Computed values

- Cd$_3$S$_2$Te (P3m1), (11$\bar{2}$0)-oriented surface, 10.7 Å film: HISS+SOC computed band gap 2.1 eV
- Sn2SiGeO8 (I-4m2): HSE computed band gap 3.7 eV
- CaYAgTe$_3$ (Cmcm): r²SCAN computed band gap 1.0 eV
- Pb$_4$CdTe$_5$, (100) film, about 8 Å thick ({322} on the underlying cubic axes), with Se for the outermost Te: vdW-DF3-opt1 computed band gap 0.5 eV
- SrNi$_2$Ga$_2$ (P4/nmm), (100)-oriented surface, 6.3 Å film: r²SCAN computed band gap 0.0 eV
- CoNiSi$_2$ (P2$_1$), (100)-oriented surface, 13.2 Å film: r²SCAN computed band gap 0.0 eV
- HfPt$_4$S$_4$Se$_6$ (C2/m), sheet, 1 layer: N12 computed band gap 1.2 eV
- Cu$_4$SiGeS$_6$ (P1): MN12-SX computed band gap 1.6 eV
- PbMn2Br6 (C2/m), sheet, 1 layer: r²SCAN+D3(BJ) computed band gap 3.0 eV
- In$_4$TaNb$_3$O$_{16}$ (C2): LDA computed band gap 3.0 eV
- SnPtSSe$_3$ (Cm), sheet, 2 layers: rev-vdW-DF2 computed band gap 0.6 eV
- GeSSe (Pmm2), sheet, 1 layer: HSE06+D3 computed band gap 1.5 eV